DFT results

When a nanosheet of AsBrZr (+2.4% in-plane uniaxial strain perpendicular to the shortest lattice vector) is calculated with PBE0@PBE (remark: doubtful), the CBM depth below vacuum is 2.80 eV. We ran DFT (LDA) on a nanosheet of InSbSeTe2 (isotropic in-plane strain of +1%) (remark: doubtful) and found that its CBM depth below vacuum is 5.14 eV. We ran rSCAN on a sheet of GaSbSe2Te (+1.5% biaxial strain in its plane) (remark: doubtful) and found that its CBM depth below vacuum is 5.34 eV. We ran PBE+D4 on a nanosheet of ordered Bi2S1.5Te1.5 and found that its CBM depth below vacuum is 4.86 eV. We ran DFT-r2SCAN on a nanosheet of gallium(II) sulfide (+6% in-plane uniaxial strain perpendicular to the shortest lattice vector) and found that its CBM depth below vacuum is 3.93 eV. We ran DFT-PBE on a nanosheet of ordered MoS1.5Se0.5 (remark: doubtful) and found that its CBM depth below vacuum is 5.30 eV. When a sheet of TiZrSe4 (on the lattice of HfZrSe4) is calculated with DFT-PBEsol, the CBM depth below vacuum is 5.41 eV. We ran WC on a nanosheet of tin disulfide (uniaxial Δa/a0 = -1.6%, with a the shortest lattice vector) and found that its CBM depth below vacuum is 5.25 eV. We ran PBEsol+D3(BJ) on a nanosheet of copper indium telluride and found that its CBM depth below vacuum is 3.40 eV. When a nanosheet of ordered Ge0.5Sn0.5I2 (isotropic in-plane strain of -0.75%) is calculated with PBE+D3(BJ), the CBM depth below vacuum is 3.89 eV. We ran DFT-PBEsol on a sheet of MoW3S8 and found that its CBM depth below vacuum is 3.96 eV. When a nanosheet of SSeSn is calculated with HSE06@PBE (remark: doubtful), the CBM depth below vacuum is 4.92 eV. We ran HSE06@PBE on a nanosheet of gallium selenide and found that its CBM depth below vacuum is 3.49 eV. We ran DFT (LDA) on a sheet of Ba2SnGeTe4 (remark: doubtful) and found that its CBM depth below vacuum is 3.38 eV. When a nanosheet of BiSbTe3 is calculated with PBE+D3, the CBM depth below vacuum is 4.43 eV. When a nanosheet of ordered PbS0.5Se0.5 is calculated with DFT-PBEsol (remark: doubtful), the CBM depth below vacuum is 3.06 eV. When a nanosheet of germanium phosphide (isotropic in-plane strain of +1%) is calculated with DFT (LDA), the CBM depth below vacuum is 4.36 eV. When a nanosheet of germanium telluride is calculated with DFT-PBE, the CBM depth below vacuum is 3.36 eV. We ran DFT-PBE on a nanosheet of H2Mg2O3 (isotropic in-plane strain of +1.5%) and found that its CBM depth below vacuum is 1.14 eV. We ran r²SCAN+rVV10 on a sheet of MgCl2 and found that its CBM depth below vacuum is 1.61 eV. We ran DFT-HSE06 on a nanosheet of lead selenide and found that its CBM depth below vacuum is 2.95 eV. When a nanosheet of ordered Ge0.25Sn0.75O is calculated with r²SCAN+D3(BJ) (remark: doubtful), the CBM depth below vacuum is 2.79 eV. We ran DFT-PBE on a nanosheet of antimony oxybromide (fixed VOBr cell) and found that its CBM depth below vacuum is 5.04 eV. We ran HSE06@PBE on a sheet of Zr4S5Se3 (+1.6% biaxial strain in its plane) and found that its CBM depth below vacuum is 4.73 eV. We ran DFT-PBE on a sheet of Ga2SeS (+2% uniaxial strain along a shortest lattice vector, other dimensions held) (remark: doubtful) and found that its CBM depth below vacuum is 4.06 eV. When a nanosheet of ordered ZrS0.5Se1.5 is calculated with DFT-PBEsol, the CBM depth below vacuum is 5.60 eV. When a nanosheet of AgI2In (uniaxial Δa/a0 = +1.6%, with a the shortest lattice vector) is calculated with DFT (LDA), the CBM depth below vacuum is 3.68 eV. When a nanosheet of HfMoNb2S4Se4 is calculated with HSEsol, the CBM depth below vacuum is 5.70 eV. When a nanosheet of S4SnZr is calculated with DFT-PBEsol, the CBM depth below vacuum is 6.32 eV. We ran DFT-r2SCAN on a nanosheet of BiCl4K and found that its CBM depth below vacuum is 4.58 eV. We ran DFT-PBE on a nanosheet of ordered As2S1.5Se1.5 (isotropic in-plane strain of +2%) (remark: doubtful) and found that its CBM depth below vacuum is 4.62 eV. We ran vdW-DF-cx on a nanosheet of cadmium iodide and found that its CBM depth below vacuum is 3.60 eV.